Calculated properties

| formula | case | method | remark | result |
|---|---|---|---|---|
| the 180° domain wall on (100) in polar orthorhombic (Pca21) ZrO2 | with the tetragonal pattern kept and the polar layers shifted by half a cell, at +1% biaxial strain across the polar axis | r²SCAN+rVV10 | not checked against measurements | computed energy band gap (of a single domain, on the supercell's k-mesh) 4.40 eV; computed energy band gap (with the walls, on the supercell's k-mesh) 4.39 eV; VBM shift relative to a single domain -0.02 eV; change in conduction band minimum from the single-domain value -0.02 eV |
| rutile-structured TiO2 with Ti-site Hf substitution (1 in 8 f.u.) | film orientation: (110), biaxial strain: -2%, SG: C2/m | DD-PBE0 on r²SCAN+rVV10 geometries | not checked against measurements; for one orientation of the dopants | computed energy band gap 3.24 eV |
| tetragonal (P42/nmc) ZrO2:Ga with Ga at a cation-site fraction of 6.25% and compensating V_O at an O-site fraction of 1.56% | in-plane cell vectors of the polar phase's (001) plane scaled by -3% biaxial strain, own orientation of lowest energy, one special quasi-random Zr30Ga2O63 cell | r2SCAN | not checked against measurements | computed energy band gap (counting any defect levels) 4.29 eV |
| antipolar orthorhombic (Pbca) HfO2 doped with 18.8 cat.% Sn | unstressed, disorder represented by a single Hf26Sn6O64 quasirandom cell | r2SCAN | not checked against measurements | computed energy band gap (counting any defect levels) 4.03 eV |